{"compound": "AlInB2PAs3", "space_group": "Cm", "method": "AM05", "remark": "doubtful: it includes the strain energy of another functional's geometry", "energy of mixing from In2B2PAs3 and Al2B2PAs3 in the Cm structure [meV/atom]": -5.694}